First-principles data

With harmonic transition-state theory on rev-vdW-DF2, we obtain for the surface reaction CH3CH(CH3)OH_ads → CH3CH(CH3)O_ads + H_ads on Ru(0001) with 2.9 × 10¹⁴ cm⁻² of preadsorbed PF3 (1.02 nm² surface supercell) (remark: this method missed its lab check on clean surfaces' barriers; may be too fast, as any rise to the separated fragments isn't counted) a log10 of the forward rate constant in s⁻¹ (200 °C) of 6.6, a log10 of the forward rate constant in s⁻¹ (300 °C) of 7.7 and a log10 of the forward rate constant in s⁻¹ (400 °C) of 8.4.
With harmonic transition-state theory on rev-vdW-DF2, we obtain for CNH2* → CNH* + H* on the Al-terminated NiAl(100) surface (remark: this method missed its lab check on barriers) a log10 of the forward rate constant in s⁻¹ (200 °C) of 4.9, a log10 of the forward rate constant in s⁻¹ (300 °C) of 6.3, a log10 of the forward rate constant in s⁻¹ (400 °C) of 7.3 and a log10 of the backward rate constant in s⁻¹ (300 °C, per site at unit coverages) of -3.4.
With harmonic transition-state theory on optB88-vdW//rev-vdW-DF2, we obtain for the reaction Ni(CH2CHCH2)(Cp)* → Ni(CH2CHCH)(Cp)* + H* on Ni/Si-terminated NiSi(111) precovered with 2.6 N(CH3)2 per nm² (1.16 nm² surface supercell) (remark: the same calculation in rev-vdW-DF2 missed its lab check on clean surfaces' barriers; the layer rearranges into a higher form than its reference, and a lower one may exist; the barrier may be too low, as DFT didn't follow the whole path; may be too fast, as any rise to the separated fragments isn't counted) a log10 of the forward rate constant in s⁻¹ (200 °C) of 1.1, a log10 of the forward rate constant in s⁻¹ (300 °C) of 3.3 and a log10 of the forward rate constant in s⁻¹ (400 °C) of 4.7.
Calculations on the reaction CH3CH2I* → CH2CH2I* + H* on Rh(111) precovered with 1.9 (EtCp) per nm² (1.57 nm² cell) with harmonic transition-state theory on rev-vdW-DF2 (remark: this method missed its lab check on clean surfaces' barriers; the barrier may be too high, as the path starts above the reactants' lowest state; only an estimate, as no saddle converged; may be too fast, as any rise to the separated fragments isn't counted; a reactant or product has no intact minimum; further bonds break past the saddle) yield a log10 of the forward rate constant in s⁻¹ (200 °C) of 3.4, a log10 of the forward rate constant in s⁻¹ (300 °C) of 5.0 and a log10 of the forward rate constant in s⁻¹ (400 °C) of 6.1.
Calculations on the reaction HfH(NH2)(Cp)* → Hf(NH2)(Cp)* + H* on Hf/N-terminated HfN(100) with harmonic transition-state theory on optB88-vdW//rev-vdW-DF2 (remark: the same calculation in rev-vdW-DF2 missed its lab check on barriers) yield a log10 of the forward rate constant in s⁻¹ (200 °C) of 3.0, a log10 of the forward rate constant in s⁻¹ (300 °C) of 4.8, a log10 of the forward rate constant in s⁻¹ (400 °C) of 6.1 and a log10 of the backward rate constant in s⁻¹ (300 °C, per site at unit coverages) of 9.1.
Calculations on the reaction IrCp(CO)* → Ir(Cp)* + CO* on Ir(211) with harmonic transition-state theory on optB88-vdW//rev-vdW-DF2 (remark: the same calculation in rev-vdW-DF2 missed its lab check on barriers; an adsorbate's ring lies on the surface, and has nearly left its metal) yield a log10 of the forward rate constant in s⁻¹ (200 °C) of 7.2, a log10 of the forward rate constant in s⁻¹ (300 °C) of 8.3 and a log10 of the forward rate constant in s⁻¹ (400 °C) of 9.0.
With harmonic transition-state theory on optB88-vdW//rev-vdW-DF2, we obtain for the bond-breaking step CH3CH2I* → CH2CH2I* + H* on fluorine-precovered molybdenum (110), 10.7 F nm⁻² (1.12 nm² surface supercell) (remark: the same calculation in rev-vdW-DF2 missed its lab check on clean surfaces' barriers; the layer has a lower arrangement that the search missed; the barrier may be too high, as the path starts above the reactants' lowest state; the layer rearranges into a higher form than its reference, and a lower one may exist) a log10 of the forward rate constant in s⁻¹ (200 °C) of 2.2, a log10 of the forward rate constant in s⁻¹ (300 °C) of 3.9 and a log10 of the forward rate constant in s⁻¹ (400 °C) of 5.1.
Calculations on the elementary step SiH3CH3* ⟶ CH3* + SiH3* on TaSi2(10-12) (Si termination) precovered with 7.9 CH3O/nm² (1.53 nm² surface supercell) with harmonic transition-state theory on r2SCAN+rVV10//rev-vdW-DF2 (remark: the same calculation in rev-vdW-DF2 missed its lab check on clean surfaces' barriers; the surface itself rearranges; the layer rearranges into a lower form than its reference; an adsorbed state may be short-lived; it may split as it lands; the layer has a lower arrangement that the search missed; the barrier may be too high, as the path starts above the reactants' lowest state; counts from the reactant's rearranged layer; the top may be too high, as its layer is in a higher form than the reactant's; the search may have missed a lower arrangement of the layer; may include a further rebuilding of the surface) yield a log10 of the forward rate constant in s⁻¹ (200 °C) of -27.6, a log10 of the forward rate constant in s⁻¹ (300 °C) of -21.0 and a log10 of the forward rate constant in s⁻¹ (400 °C) of -16.4.